[r2SCAN+rVV10] amorphous As19Se37S31Te13 (remark: a learned potential made the glass; this method failed its lab check; its conductivities tend to be low): Allen-Feldman thermal conductivity (100 K) = 0.130 W/(m K), Allen-Feldman thermal conductivity (150 K) = 0.136 W/(m K), Allen-Feldman thermal conductivity (200 K) = 0.138 W/(m K), Allen-Feldman thermal conductivity (250 K) = 0.139 W/(m K), Allen-Feldman thermal conductivity (400 K) = 0.141 W/(m K), Allen-Feldman thermal conductivity (500 K) = 0.141 W/(m K)
[r2SCAN+rVV10] a-Hf₀.₅₄Ti₀.₂₄Zr₀.₂₂O₂ (remark: a learned potential made the glass): electronic dielectric constant = 4.82, static dielectric constant = 23.0
[r2SCAN+rVV10] amorphous Si60Ca40 oxide (remark: a learned potential made the glass): harmonic heat capacity (100 K) = 0.289 J/(g K), harmonic heat capacity (150 K) = 0.443 J/(g K), harmonic heat capacity (200 K) = 0.562 J/(g K), harmonic heat capacity (250 K) = 0.657 J/(g K), harmonic heat capacity (300 K) = 0.733 J/(g K), harmonic heat capacity (400 K) = 0.843 J/(g K)
[r2SCAN+rVV10] a-In₀.₅₄Sn₀.₂₄Zn₀.₁₄Si₀.₀₈O₁.₅₉ (remark: a learned potential made the glass): harmonic heat capacity (100 K) = 0.173 J/(g K), harmonic heat capacity (150 K) = 0.251 J/(g K), harmonic heat capacity (200 K) = 0.312 J/(g K), harmonic heat capacity (250 K) = 0.356 J/(g K), harmonic heat capacity (300 K) = 0.389 J/(g K), harmonic heat capacity (400 K) = 0.431 J/(g K)
[r2SCAN+rVV10] a-Ge₀.₁₃Te₀.₃₇Se₀.₅ (remark: a learned potential made the glass): harmonic heat capacity (100 K) = 0.195 J/(g K), harmonic heat capacity (150 K) = 0.224 J/(g K), harmonic heat capacity (200 K) = 0.238 J/(g K), harmonic heat capacity (250 K) = 0.245 J/(g K), harmonic heat capacity (300 K) = 0.249 J/(g K), harmonic heat capacity (400 K) = 0.253 J/(g K)
[r²SCAN] a-Al₀.₈B₀.₁Si₀.₁O₁.₅₅ (remark: a learned potential made the glass): static dielectric constant = 7.438
[r²SCAN] Ta₀.₆₂Ni₀.₀₇Si₀.₂₃B₀.₀₈ amorphous alloy (remark: a learned potential made the glass; this method failed its lab check): total thermal conductivity at 300 K = 4.17 W/(m K), electronic thermal conductivity at 300 K = 3.73 W/(m K), vibrational thermal conductivity at 300 K = 0.45 W/(m K)
[r2SCAN+rVV10] a-Al₀.₄₇Hf₀.₂₇Y₀.₂Sc₀.₀₆O₁.₆₃₅ (remark: a learned potential made the glass): density = 5.581 g/cm³, Young's modulus = 140.656 GPa, mean coordination of the cations = 5.474, mean bond length = 2.039 Å, formation energy = -3.541 eV/atom